First-principles data

1. low-density amorphous InGaZnO4 (5.53 g/cm³), O atom (bonded to 1 In, 1 Ga and 1 Zn at 1.94 to 2.19 Å), defect-free, melt-quenched sample 2: r2SCAN meta-GGA (remark: such values missed their lab check; a learned potential made the glass) C_Q(¹⁷O) -3.67 MHz, electric-field-gradient (EFG) asymmetry η 0.80